Relaxed structures from a DFT study of an O vacancy holding one H in amorphous Sn-Zn oxide (Sn:Zn = 2:1)

They can include metastable forms and reference structures, such as a clean host or a free molecule. Learned potentials proposed many of the starting structures, and made any amorphous part.

A periodic cell (HO94Sn38Zn19, charge -1), relaxed in r2SCAN:
152
Lattice="12.3994 0 0 0 12.3994 0 0 0 12.3994" pbc="T T T"
O 1.526 5.699 0.098
O 1.095 8.972 0.078
O 7.724 8.362 0.21
Sn 5.111 12.186 0.233
O 10.98 11.252 0.267
Zn 9.67 7.572 0.351
O 10.274 3.745 0.533
O 8.574 5.898 0.51
O 3.692 10.643 0.554
Zn 0.536 7.199 0.774
O 3.496 0.795 0.964
O 3.593 3.746 1.201
O 11.197 8.095 1.244
O 8.441 10.715 1.263
O 8.752 1.368 1.429
Sn 12.043 9.907 1.358
O 1.198 11.326 1.389
O 0.505 3.546 1.493
O 5.959 6.253 1.482
O 7.037 3.725 1.624
O 11.336 1.426 1.741
O 3.269 8.214 1.659
Sn 9.924 12.145 1.799
Zn 6.823 1.638 1.935
Sn 2.009 4.9 1.957
Zn 7.534 9.116 2.099
O 5.964 12.106 2.069
Zn 9.774 2.911 2.217
Sn 2.591 10.082 2.19
Sn 5.226 4.349 2.304
Zn 3.323 1.945 2.448
Sn 7.956 5.459 2.394
O 5.528 9.242 2.505
O 0.842 6.383 2.652
O 8.197 7.411 2.915
O 0.885 9.233 2.939
O 10.78 10.637 2.878
Sn 0.41 2.199 2.965
O 3.777 5.632 3.007
O 5.131 2.432 3.111
Sn 4.527 7.531 3.109
O 9.487 4.519 3.243
O 1.719 0.773 3.32
O 2.085 3.442 3.499
O 9.241 0.136 3.687
Sn 5.619 10.88 3.695
O 3.475 11.121 3.693
O 6.474 5.143 3.784
O 7.588 9.964 3.961
Sn 0.93 7.614 4.239
O 11.465 2.6 4.276
O 3.01 7.982 4.44
Sn 9.432 10.759 4.542
O 7.547 2.654 4.606
O 6.24 0.049 4.724
Zn 10.293 5.414 4.749
O 5.724 7.567 4.744
Sn 7.767 7.911 4.843
Sn 2.378 0.07 5.059
Zn 8.867 1.418 5.076
Sn 5.637 1.9 5.059
O 9.601 8.819 5.07
O 11.439 6.973 5.209
O 3.627 1.604 5.307
Zn 2.783 3.611 5.346
O 8.528 6.114 5.396
Sn 7.274 4.545 5.546
O 1.405 6.127 5.554
O 5.22 10.371 5.721
O 0.639 8.937 5.792
O 5.541 3.639 6.008
Zn 3.225 6.72 5.956
O 10.969 10.88 5.958
O 0.679 0.639 6.204
Sn 11.873 2.44 6.229
O 8.402 11.712 6.193
O 11.116 4.402 6.252
O 10.261 1.277 6.357
Sn 11.111 8.817 6.405
O 1.296 3.255 6.527
O 3.496 4.985 6.489
Zn 5.229 8.564 6.471
O 7.19 8.727 6.577
O 2.475 11.252 6.586
Sn 6.276 11.675 6.811
O 6.293 1.259 6.921
Sn 12.361 5.817 6.867
Zn 2.185 9.343 6.913
O 8.331 3.835 7.095
O 6.426 5.804 7.222
O 3.569 8.061 7.405
Sn 9.999 11.96 7.441
Sn 4.889 4.506 7.795
O 11.561 7.439 7.892
Zn 7.466 2.301 7.996
O 9.846 9.551 7.963
Sn 1.059 11.975 7.982
O 3.715 2.873 8.2
O 11.999 2.409 8.317
O 4.725 11.859 8.299
O 8.782 7.174 8.436
Sn 7.706 8.955 8.445
O 7.305 10.958 8.435
Sn 1.61 3.156 8.531
O 0.787 5.095 8.488
Sn 7.938 5.31 8.524
O 1.216 10.02 8.477
O 9.065 1.157 8.676
O 11.534 12.006 8.723
O 2.074 1.065 8.873
O 5.713 8.753 8.949
O 6.478 3.845 9.034
Sn 4.186 1.172 9.297
O 9.649 4.49 9.254
O 4.219 5.676 9.3
Sn 10.395 2.568 9.484
Sn 3.952 7.637 9.454
Sn 10.373 8.05 9.511
O 6.294 1.329 9.622
Zn 7.624 -0.001 9.668
Zn 4.911 10.55 9.749
O 1.864 7.389 9.977
O 8.635 9.09 10.264
O 1.874 3.818 10.396
Zn 1.002 5.628 10.402
Sn 1.222 9.308 10.428
O 11.586 9.299 10.411
O 3.398 9.397 10.383
O 7.725 5.826 10.533
O 11.517 3.886 10.747
O 4.37 2.658 10.784
O 1.018 11.336 10.811
Zn 11.409 11.741 10.783
O 3.853 12.308 10.903
Sn 6.386 2.884 10.97
O 8.476 2.95 10.953
O 8.823 11.911 11.043
O 10.784 1.334 11.089
O 10.454 6.7 11.061
Sn 3.55 4.497 11.338
Sn 9.597 4.831 11.339
O 5.01 7.474 11.359
O 6.116 10.81 11.425
H 6.171 4.393 11.84
Sn 8.011 10.257 11.784
Zn 8.851 1.292 11.902
O 1.106 1.574 12.016
Sn 6.692 6.659 12.019
Sn 2.1 12.318 12.178
Sn 11.91 2.638 12.318
Zn 3.992 8.819 12.298
O 6.42 1.352 12.368

A periodic cell (HO94Sn38Zn19, charge -1), relaxed in HSE06:
152
Lattice="12.3994 0 0 0 12.3994 0 0 0 12.3994" pbc="T T T"
O 1.528 5.722 0.124
O 1.099 8.988 0.079
O 7.737 8.367 0.203
Sn 5.098 12.177 0.231
Zn 9.7 7.551 0.342
O 10.99 11.258 0.282
O 10.276 3.733 0.516
O 8.595 5.894 0.518
O 3.682 10.649 0.565
Zn 0.561 7.224 0.817
O 3.489 0.792 0.951
O 3.603 3.745 1.235
O 11.209 8.115 1.243
O 8.451 10.708 1.248
O 8.759 1.345 1.426
O 6.006 6.209 1.445
Sn 12.051 9.914 1.365
O 1.202 11.327 1.401
O 0.537 3.525 1.458
O 11.336 1.435 1.749
O 7.042 3.713 1.652
O 3.277 8.245 1.691
Sn 9.928 12.135 1.803
Zn 6.817 1.635 1.913
Sn 2.019 4.907 1.946
Zn 7.532 9.121 2.102
O 5.943 12.095 2.064
Zn 9.756 2.921 2.195
Sn 2.587 10.096 2.198
Sn 5.238 4.359 2.303
Zn 3.337 1.965 2.426
Sn 7.944 5.464 2.39
O 5.524 9.236 2.551
O 0.871 6.379 2.686
O 8.169 7.411 2.923
O 0.891 9.227 2.942
O 10.779 10.636 2.879
Sn 0.416 2.219 2.95
O 3.8 5.666 2.963
O 5.13 2.452 3.125
O 9.479 4.533 3.224
Sn 4.486 7.559 3.168
O 1.724 0.806 3.318
O 2.067 3.471 3.491
O 9.249 0.117 3.686
Sn 5.621 10.891 3.697
O 3.471 11.124 3.696
O 6.472 5.142 3.787
O 7.588 9.973 3.967
O 11.512 2.632 4.278
Sn 0.915 7.617 4.261
O 2.982 7.983 4.477
Sn 9.428 10.751 4.543
O 7.541 2.666 4.625
O 6.234 0.06 4.715
Zn 10.284 5.42 4.74
O 5.714 7.571 4.761
Sn 7.753 7.909 4.84
Sn 2.379 0.092 5.043
Zn 8.842 1.399 5.06
Sn 5.64 1.907 5.054
O 9.587 8.817 5.063
O 11.435 6.978 5.192
O 3.634 1.602 5.301
Zn 2.769 3.607 5.339
O 8.509 6.114 5.382
Sn 7.261 4.554 5.556
O 1.385 6.162 5.608
O 5.247 10.385 5.723
O 0.604 8.935 5.809
O 5.559 3.619 6.033
Zn 3.193 6.733 6.028
O 10.942 10.863 5.966
O 0.68 0.654 6.189
Sn 11.888 2.462 6.223
O 11.124 4.409 6.248
O 8.419 11.734 6.197
O 10.277 1.311 6.316
O 3.532 4.98 6.441
Sn 11.081 8.792 6.402
O 1.302 3.252 6.547
Zn 5.24 8.583 6.491
O 2.452 11.266 6.549
O 7.204 8.709 6.58
Sn 6.28 11.684 6.811
O 6.307 1.251 6.904
Sn 12.345 5.811 6.887
Zn 2.165 9.357 6.912
O 8.318 3.854 7.103
O 6.421 5.786 7.229
O 3.57 8.092 7.42
Sn 10.033 12.03 7.397
Sn 4.877 4.504 7.787
O 11.523 7.401 7.876
Zn 7.452 2.314 7.989
O 9.842 9.472 7.96
Sn 1.068 11.989 7.952
O 3.703 2.879 8.213
O 11.986 2.418 8.31
O 4.726 11.877 8.296
Sn 7.716 8.954 8.441
O 7.294 10.947 8.413
Sn 1.602 3.153 8.544
O 0.788 5.088 8.491
Sn 7.909 5.293 8.544
O 8.733 7.15 8.492
O 1.265 10.067 8.499
O 9.092 1.163 8.649
O 11.548 11.997 8.684
O 2.071 1.064 8.856
O 5.723 8.754 8.94
O 6.452 3.84 9.034
O 4.214 5.708 9.25
Sn 4.18 1.17 9.298
O 9.618 4.473 9.268
Sn 10.392 2.573 9.488
Sn 3.975 7.654 9.458
Sn 10.359 8.028 9.501
O 6.301 1.319 9.606
Zn 7.65 12.396 9.629
Zn 4.908 10.559 9.751
O 1.896 7.411 9.969
O 8.633 9.109 10.259
O 1.894 3.821 10.392
Zn 1.087 5.651 10.395
O 11.616 9.228 10.38
Sn 1.232 9.309 10.429
O 3.411 9.393 10.393
O 7.684 5.764 10.567
O 11.494 3.856 10.744
O 4.371 2.62 10.769
O 1.016 11.317 10.844
Zn 11.45 11.796 10.802
O 8.476 2.925 10.942
O 3.844 12.304 10.902
Sn 6.385 2.85 10.961
O 10.411 6.68 11.041
O 8.797 11.909 11.043
O 10.779 1.329 11.077
Sn 3.597 4.475 11.327
Sn 9.577 4.814 11.34
O 5.035 7.484 11.359
O 6.106 10.798 11.444
Sn 8 10.261 11.779
Zn 8.852 1.28 11.9
H 6.169 4.293 11.88
O 1.059 1.524 11.985
Sn 6.715 6.683 12.022
Sn 2.101 12.309 12.185
Sn 11.904 2.629 12.312
Zn 3.989 8.816 12.309
O 6.404 1.325 12.36

A periodic cell (O95Sn38Zn19), relaxed in r2SCAN:
152
Lattice="12.3994 0 0 0 12.3994 0 0 0 12.3994" pbc="T T T"
O 0.964 8.921 0.049
O 6.214 1.455 0.074
O 2.206 5.605 0.057
Zn 10.274 7.366 0.218
O 6.854 8.588 0.193
Zn 4.739 8.886 0.238
Sn 4.978 12.238 0.241
O 10.994 11.247 0.294
O 8.559 6.183 0.449
O 10.239 3.862 0.492
O 3.836 10.537 0.558
Zn 1.709 7.348 0.743
O 3.685 3.711 1.05
O 3.341 0.721 1.101
O 8.444 10.67 1.251
O 1.218 11.256 1.305
O 8.678 1.319 1.353
Sn 12.003 9.857 1.413
O 0.499 3.564 1.473
O 7.249 3.892 1.515
O 11.371 1.384 1.61
O 5.915 6.345 1.575
O 3.326 8.163 1.645
O 10.858 8.286 1.603
Sn 9.944 12.171 1.794
Zn 9.188 3.124 1.939
Zn 6.788 1.377 2.001
Sn 2.128 4.736 1.967
Sn 5.341 4.287 2.14
Zn 7.488 9.16 2.105
Sn 2.645 10.085 2.139
O 5.893 11.992 2.061
Sn 7.948 5.692 2.366
O 1.063 6.39 2.439
O 5.439 9.2 2.619
Zn 3.385 1.647 2.799
Sn 0.316 2.159 2.923
O 0.945 9.203 2.902
O 5.287 2.4 3.011
O 3.833 5.46 3.036
O 8.144 7.559 2.979
O 10.837 10.77 2.963
O 9.453 4.638 3.14
Sn 4.567 7.391 3.156
O 1.502 0.66 3.403
O 2.072 3.34 3.49
O 9.154 0.178 3.66
O 6.478 5.143 3.717
O 3.411 11.072 3.718
Sn 5.557 10.859 3.769
O 7.552 9.992 4.016
Sn 0.929 7.542 4.123
O 11.362 2.455 4.274
O 2.997 7.875 4.417
O 7.575 2.709 4.63
Sn 9.404 10.817 4.566
O 6.282 0.033 4.73
Zn 10.217 5.411 4.698
Zn 9.145 1.692 4.848
O 5.707 7.523 4.832
O 3.695 1.368 4.908
Sn 7.745 7.982 4.917
Sn 5.678 1.899 5.048
O 11.455 6.929 5.085
O 9.605 8.863 5.12
Sn 2.279 12.384 5.108
Zn 2.531 4.084 5.249
O 1.397 5.929 5.362
O 8.475 6.146 5.413
Sn 7.177 4.597 5.517
O 0.658 8.81 5.772
O 5.17 10.374 5.781
O 5.425 3.672 5.95
Zn 3.156 6.777 6.011
O 10.943 10.934 6.024
Sn 11.897 2.395 6.207
O 11.102 4.355 6.163
O 0.606 0.567 6.271
O 8.368 11.64 6.257
O 10.2 1.353 6.406
O 1.363 3.117 6.438
Sn 11.127 8.895 6.429
Zn 5.177 8.549 6.528
O 3.388 5.073 6.677
Sn 12.297 5.831 6.716
O 7.13 8.743 6.658
O 2.427 11.234 6.69
Sn 6.281 11.677 6.828
O 6.232 1.273 6.946
Zn 2.116 9.332 6.989
O 8.225 3.881 7.08
O 6.307 5.824 7.286
O 3.513 8.048 7.486
Sn 9.911 12.043 7.475
O 11.518 7.409 7.82
Sn 4.84 4.484 7.852
Zn 7.451 2.295 8.01
O 9.814 9.514 8.023
Sn 0.964 11.961 8.074
O 3.713 2.814 8.161
O 12.055 2.416 8.284
O 0.758 5.066 8.296
O 4.706 11.849 8.33
O 8.743 7.144 8.437
O 0.935 9.963 8.425
Sn 1.651 3.163 8.455
Sn 7.871 5.302 8.517
Sn 7.641 8.922 8.534
O 7.256 10.926 8.487
O 9.006 1.215 8.742
O 11.419 12.073 8.786
O 2.039 1.071 8.872
O 6.415 3.833 9.07
O 5.674 8.667 9.09
Sn 4.129 1.138 9.306
O 9.541 4.37 9.285
Sn 10.468 2.558 9.442
O 4.081 5.571 9.504
Sn 10.339 8.048 9.463
Sn 3.823 7.6 9.573
O 6.197 1.342 9.688
Zn 4.828 10.488 9.729
Zn 7.415 12.326 9.793
O 1.706 7.334 10.054
Zn 0.753 5.591 10.174
O 3.235 9.437 10.187
O 1.88 3.959 10.305
O 8.566 8.953 10.385
Sn 1.149 9.315 10.417
O 7.693 5.827 10.516
O 11.493 9.283 10.468
O 11.557 3.913 10.708
O 0.932 11.361 10.743
O 4.257 2.675 10.777
Zn 11.232 11.601 10.776
O 10.56 6.577 10.918
Sn 6.26 2.926 11.021
O 8.805 11.839 11.023
O 3.703 12.365 10.961
O 10.687 1.398 11.1
O 8.255 3.031 11.168
Sn 9.434 4.835 11.317
O 6.097 11.038 11.301
Sn 3.524 4.459 11.361
O 4.736 7.354 11.441
Zn 8.794 1.262 11.803
Sn 7.891 10.216 11.808
O 1.072 1.698 11.861
O 5.559 4.695 11.856
Sn 6.529 6.576 11.985
Sn 1.949 0.009 12.148
Sn 11.838 2.672 12.319

A periodic cell (HO94Sn38Zn19, charge +1), relaxed in r2SCAN:
152
Lattice="12.3994 0 0 0 12.3994 0 0 0 12.3994" pbc="T T T"
O 6.472 1.299 0.004
O 1.534 5.851 0.09
O 1.073 9.021 0.081
Sn 5.102 12.236 0.133
O 7.725 8.416 0.236
Zn 9.629 7.599 0.31
O 10.918 11.255 0.259
O 8.572 5.897 0.519
H 7.181 3.789 0.625
O 10.449 3.857 0.596
O 3.589 10.771 0.591
Zn 0.401 7.227 0.719
O 3.382 1.076 0.803
O 3.656 4.046 0.954
O 1.016 3.312 1.101
O 11.136 8.117 1.24
O 8.289 10.893 1.257
O 8.795 1.466 1.445
O 5.999 6.213 1.448
Sn 11.983 9.916 1.356
O 1.144 11.345 1.416
O 7.151 3.746 1.605
O 3.284 8.255 1.639
O 11.464 1.501 1.671
Sn 9.902 12.192 1.78
Sn 2.055 5.089 1.882
Zn 6.841 1.532 1.971
Zn 7.512 9.228 2.099
Zn 9.871 2.995 2.241
Sn 2.513 10.041 2.235
O 5.533 12.277 2.152
Sn 5.213 4.396 2.269
Sn 8.025 5.617 2.449
O 5.501 9.327 2.508
O 0.768 6.423 2.639
Zn 3.737 1.135 2.766
O 10.716 10.651 2.844
Sn 0.573 2.295 2.879
O 8.184 7.545 2.916
O 5.219 2.499 3.001
O 3.79 5.686 2.973
O 0.801 9.24 2.95
Sn 4.524 7.597 3.128
O 1.739 0.787 3.332
O 9.518 4.595 3.254
O 1.932 3.736 3.449
O 9.286 0.194 3.678
O 6.495 5.138 3.714
O 3.392 11.11 3.696
Sn 5.582 10.918 3.754
O 7.58 10.027 3.97
O 11.579 2.643 4.186
Sn 0.86 7.616 4.249
O 2.953 8.018 4.393
Sn 9.442 10.81 4.545
O 7.562 2.729 4.573
O 6.397 0.089 4.658
O 5.721 7.63 4.748
Zn 10.301 5.445 4.804
O 3.797 1.287 4.896
Sn 7.773 7.999 4.859
Zn 8.912 1.53 5.009
Sn 5.699 1.93 5.042
Sn 2.291 0.031 5.112
O 9.616 8.867 5.074
Zn 2.402 4.255 5.239
O 8.498 6.163 5.319
O 11.442 6.999 5.265
Sn 7.224 4.615 5.556
O 1.398 6.112 5.577
O 5.196 10.455 5.73
O 0.642 8.948 5.798
O 5.516 3.65 5.994
Zn 3.205 6.912 6.013
O 10.974 10.916 5.97
O 0.646 0.619 6.23
Sn 11.929 2.47 6.179
O 8.425 11.741 6.192
O 10.286 1.355 6.292
O 11.183 4.425 6.257
O 3.593 5.167 6.391
Sn 11.113 8.848 6.437
O 1.387 3.193 6.492
Zn 5.252 8.639 6.505
O 7.193 8.835 6.579
O 2.476 11.282 6.675
Sn 6.347 11.702 6.793
O 6.262 1.279 6.92
Zn 2.155 9.381 6.945
Sn 12.379 5.829 6.976
O 8.323 3.879 7.067
O 6.43 5.853 7.186
O 3.597 8.191 7.432
Sn 10.013 12.069 7.401
Sn 4.841 4.586 7.784
O 11.594 7.442 7.935
Zn 7.419 2.369 7.984
O 9.867 9.52 7.984
Sn 1.025 11.972 8.044
O 3.713 2.913 8.205
O 12.005 2.436 8.287
O 4.775 11.855 8.287
O 8.756 7.202 8.448
O 7.335 11.01 8.449
Sn 1.628 3.136 8.543
O 0.983 5.09 8.508
Sn 7.932 5.337 8.52
Sn 7.741 9.008 8.453
O 1.114 9.995 8.464
O 9.047 1.191 8.614
O 11.497 12.031 8.726
O 2.096 1.062 8.864
O 6.429 3.9 8.973
O 5.75 8.788 8.967
Sn 4.22 1.157 9.219
O 9.684 4.577 9.208
O 4.194 5.741 9.277
Sn 10.36 2.587 9.465
Sn 4.01 7.672 9.474
Sn 10.361 8.036 9.52
Zn 7.598 0.108 9.634
O 6.264 1.445 9.667
Zn 4.926 10.545 9.726
O 1.929 7.434 9.913
O 8.632 9.109 10.288
Sn 1.184 9.269 10.4
O 11.552 9.288 10.449
O 3.392 9.44 10.407
O 1.873 3.724 10.508
Zn 1.567 5.633 10.465
O 7.676 5.789 10.551
O 11.499 3.812 10.711
O 0.951 11.297 10.736
Zn 11.296 11.681 10.744
O 4.248 2.475 10.832
O 8.626 2.983 10.896
O 3.824 12.261 10.875
Sn 6.239 3.134 10.977
O 8.774 11.954 11.017
O 10.791 1.267 11.063
O 10.426 6.718 11.081
Sn 9.668 4.828 11.323
O 4.996 7.506 11.395
O 6.055 10.753 11.471
O 1.181 1.444 11.776
Sn 7.987 10.302 11.771
Zn 8.691 1.327 11.887
Sn 6.703 6.721 11.998
Sn 2.732 2.773 12.061
Sn 2.087 12.069 12.14
Sn 11.859 2.547 12.249
Zn 3.968 8.889 12.284

A periodic cell (HO94Sn38Zn19, charge +1), relaxed in HSE06:
152
Lattice="12.3994 0 0 0 12.3994 0 0 0 12.3994" pbc="T T T"
O 6.458 1.265 0.011
O 1.56 5.864 0.111
O 1.079 9.041 0.092
Sn 5.089 12.225 0.137
O 7.735 8.411 0.217
Zn 9.659 7.582 0.298
O 10.925 11.26 0.276
O 8.6 5.893 0.516
H 7.174 3.766 0.627
O 10.455 3.857 0.57
O 3.577 10.78 0.6
O 3.382 1.075 0.797
Zn 0.446 7.255 0.758
O 3.658 4.027 0.966
O 1.022 3.322 1.092
O 11.153 8.134 1.231
O 8.295 10.866 1.242
O 8.802 1.439 1.445
O 6.054 6.146 1.395
Sn 11.987 9.925 1.368
O 1.144 11.351 1.428
O 7.154 3.719 1.601
O 11.473 1.532 1.67
O 3.289 8.288 1.677
Sn 9.882 12.165 1.777
Sn 2.074 5.093 1.881
Zn 6.828 1.528 1.961
Zn 7.499 9.215 2.096
Zn 9.867 3.004 2.205
Sn 2.503 10.062 2.239
O 5.514 12.264 2.155
Sn 5.228 4.4 2.255
Sn 8.012 5.613 2.429
O 5.492 9.318 2.557
O 0.813 6.434 2.661
Zn 3.752 1.148 2.757
O 10.708 10.646 2.845
Sn 0.583 2.312 2.861
O 3.82 5.717 2.922
O 8.15 7.532 2.92
O 5.219 2.516 3.008
O 0.807 9.241 2.958
O 9.505 4.602 3.23
Sn 4.474 7.627 3.195
O 1.753 0.818 3.328
O 1.935 3.756 3.436
O 9.282 0.169 3.672
O 6.498 5.128 3.703
O 3.384 11.103 3.707
Sn 5.582 10.926 3.763
O 7.576 10.027 3.972
O 11.631 2.663 4.191
Sn 0.848 7.62 4.269
O 2.924 8.008 4.445
Sn 9.43 10.797 4.548
O 7.553 2.733 4.59
O 6.393 0.097 4.651
Zn 10.291 5.455 4.785
O 5.709 7.627 4.765
O 3.81 1.282 4.896
Sn 7.755 7.991 4.854
Zn 8.891 1.507 4.99
Sn 5.702 1.934 5.04
Sn 2.295 0.053 5.093
O 9.594 8.861 5.068
Zn 2.382 4.26 5.243
O 11.437 7.011 5.227
O 8.478 6.16 5.307
Sn 7.212 4.619 5.558
O 1.376 6.121 5.615
O 5.225 10.466 5.737
O 0.614 8.938 5.824
O 5.527 3.635 6.009
O 10.944 10.898 5.97
Zn 3.162 6.906 6.093
O 0.654 0.637 6.212
Sn 11.939 2.487 6.174
O 11.187 4.432 6.244
O 8.436 11.756 6.197
O 10.299 1.379 6.253
O 3.623 5.159 6.351
Sn 11.085 8.821 6.421
O 1.383 3.201 6.512
Zn 5.258 8.65 6.528
O 7.203 8.81 6.583
O 2.456 11.297 6.637
Sn 6.354 11.712 6.797
O 6.277 1.273 6.907
Zn 2.143 9.398 6.947
Sn 12.367 5.81 6.993
O 8.308 3.892 7.068
O 6.428 5.835 7.189
Sn 10.043 12.124 7.36
O 3.594 8.211 7.451
Sn 4.833 4.585 7.775
O 11.559 7.404 7.908
Zn 7.407 2.382 7.982
O 9.866 9.45 7.974
Sn 1.034 11.99 8.011
O 3.703 2.92 8.225
O 11.994 2.445 8.28
O 4.776 11.877 8.293
Sn 7.745 9.004 8.449
O 7.323 11 8.434
O 0.981 5.08 8.511
Sn 7.919 5.324 8.527
O 8.718 7.186 8.492
O 1.186 10.049 8.502
O 9.071 1.194 8.594
Sn 1.62 3.135 8.556
O 11.512 12.014 8.682
O 2.091 1.064 8.854
O 6.409 3.904 8.968
O 5.754 8.788 8.963
Sn 4.213 1.161 9.231
O 9.67 4.563 9.207
O 4.186 5.766 9.239
Sn 10.362 2.585 9.477
Sn 4.021 7.684 9.485
Sn 10.356 8.02 9.504
Zn 7.611 0.113 9.604
O 6.257 1.45 9.667
Zn 4.921 10.55 9.726
O 1.947 7.447 9.929
O 8.638 9.136 10.276
O 11.582 9.236 10.413
Sn 1.197 9.275 10.411
O 3.407 9.431 10.429
O 1.877 3.72 10.512
Zn 1.583 5.638 10.476
O 7.665 5.748 10.564
O 11.499 3.804 10.708
O 4.231 2.465 10.834
O 0.944 11.285 10.787
Zn 11.332 11.715 10.752
O 8.674 2.964 10.88
O 3.817 12.263 10.885
O 10.826 1.265 11.045
Sn 6.211 3.139 10.969
O 8.742 11.963 11.027
O 10.403 6.704 11.052
Sn 9.665 4.817 11.31
O 5.021 7.499 11.395
O 6.044 10.744 11.49
O 1.188 1.447 11.797
Sn 7.973 10.302 11.76
Zn 8.64 1.329 11.894
Sn 6.731 6.723 11.988
Sn 2.728 2.772 12.066
Sn 11.86 2.547 12.244
Sn 2.089 12.075 12.156
Zn 3.976 8.875 12.302

A periodic cell (HO94Sn38Zn19, charge +1), relaxed in r2SCAN:
152
Lattice="12.3994 0 0 0 12.3994 0 0 0 12.3994" pbc="T T T"
O 6.502 1.318 0.04
O 1.1 8.985 0.044
O 1.497 5.811 0.093
O 7.71 8.444 0.239
Sn 5.127 12.241 0.185
O 8.442 5.885 0.315
Zn 9.592 7.592 0.285
O 10.919 11.23 0.253
O 3.579 10.766 0.603
O 10.579 3.868 0.689
Zn 0.399 7.206 0.724
O 3.386 1.069 0.809
O 3.659 4.065 0.945
O 1.066 3.263 1.112
O 11.125 8.1 1.188
Sn 11.995 9.89 1.34
O 8.298 10.887 1.264
O 1.144 11.319 1.403
O 8.863 1.497 1.477
O 6.999 3.863 1.48
O 5.88 6.379 1.53
O 11.528 1.445 1.676
O 3.243 8.257 1.679
Sn 9.906 12.167 1.788
Zn 6.918 1.858 1.925
Sn 2.058 5.064 1.894
Zn 7.534 9.192 2.116
O 5.474 12.261 2.193
Zn 9.996 2.953 2.344
Sn 5.209 4.387 2.284
Sn 7.983 5.501 2.333
Sn 2.52 10.053 2.284
O 5.517 9.326 2.494
O 0.765 6.401 2.633
Zn 3.781 1.075 2.776
O 10.725 10.608 2.828
Sn 0.627 2.246 2.894
O 8.209 7.444 2.867
O 0.798 9.219 2.942
O 5.207 2.485 3.025
O 3.773 5.652 3.01
Sn 4.576 7.561 3.066
O 9.509 4.596 3.222
O 1.776 0.733 3.351
O 1.946 3.709 3.469
O 9.323 0.152 3.688
O 6.504 5.169 3.727
Sn 5.603 10.893 3.76
O 3.395 11.072 3.764
O 7.606 9.977 3.97
O 11.585 2.617 4.155
Sn 0.906 7.598 4.239
O 2.994 7.987 4.379
O 7.577 2.686 4.535
Sn 9.468 10.761 4.538
O 6.408 0.061 4.683
O 5.74 7.629 4.72
Zn 10.32 5.457 4.76
Sn 7.798 7.929 4.834
O 3.803 1.274 4.944
Sn 5.704 1.909 5.03
Zn 8.853 1.421 5.051
O 9.637 8.822 5.066
Sn 2.313 0.01 5.153
Zn 2.437 4.227 5.257
O 11.484 6.979 5.254
O 8.553 6.139 5.375
Sn 7.273 4.573 5.503
O 1.436 6.081 5.551
O 5.227 10.435 5.744
O 0.673 8.925 5.788
O 5.52 3.654 5.943
Zn 3.27 6.873 5.963
O 10.988 10.88 5.973
O 0.652 0.596 6.249
Sn 11.921 2.453 6.171
O 11.202 4.412 6.224
O 8.448 11.75 6.169
O 10.291 1.329 6.293
Sn 11.142 8.816 6.429
O 1.387 3.169 6.492
O 3.537 5.144 6.519
Zn 5.275 8.615 6.468
O 7.218 8.755 6.586
O 2.5 11.27 6.727
Sn 6.358 11.704 6.801
O 6.303 1.288 6.915
Sn 0.015 5.804 6.947
Zn 2.174 9.361 6.944
O 8.388 3.845 7.025
O 6.47 5.809 7.113
O 3.62 8.164 7.416
Sn 10.027 12.04 7.401
Sn 4.911 4.539 7.762
O 11.606 7.402 7.925
Zn 7.468 2.348 7.992
O 9.883 9.477 7.977
Sn 1.035 11.956 8.075
O 3.749 2.91 8.231
O 11.999 2.444 8.29
O 4.818 11.872 8.303
Sn 7.971 5.317 8.429
O 1.06 9.956 8.432
O 7.402 11.006 8.423
Sn 1.647 3.122 8.539
O 0.978 5.071 8.514
O 8.764 7.172 8.497
Sn 7.731 8.986 8.464
O 9.066 1.189 8.632
O 11.496 12.025 8.741
O 2.118 1.06 8.866
O 6.519 3.87 8.947
O 5.745 8.841 9.004
Sn 4.26 1.166 9.251
O 9.623 4.589 9.314
O 4.525 5.812 9.296
Sn 10.375 2.56 9.485
Sn 4.005 7.711 9.459
Sn 10.374 8.019 9.503
Zn 7.602 0.085 9.644
O 6.299 1.439 9.702
Zn 4.92 10.575 9.767
H 5.962 5.95 9.905
O 1.96 7.393 9.902
O 6.923 6.117 10.245
O 8.646 9.108 10.295
Sn 1.175 9.249 10.365
O 3.333 9.483 10.352
O 1.92 3.72 10.497
Zn 1.516 5.611 10.487
O 11.555 9.243 10.464
O 11.543 3.78 10.733
O 0.959 11.288 10.711
Zn 11.299 11.677 10.752
O 4.296 2.473 10.867
O 3.858 12.257 10.894
O 8.674 2.994 10.987
O 8.808 11.966 11.019
O 10.816 1.26 11.082
Sn 6.309 3.11 11.068
O 10.38 6.686 11.07
Sn 9.81 4.757 11.423
O 4.84 7.561 11.44
O 6.092 10.809 11.467
O 1.214 1.427 11.745
Sn 8.009 10.321 11.772
Zn 8.715 1.311 11.931
Sn 2.762 2.765 12.068
Sn 6.562 6.843 12.084
Sn 2.106 12.048 12.129
Sn 11.913 2.492 12.28
Zn 3.744 8.881 12.279
